According to r2SCAN+rVV10, TlTiS<sub>4</sub> [P2<sub>1</sub>/c] has a formation energy per atom of -0.9 eV atom⁻¹.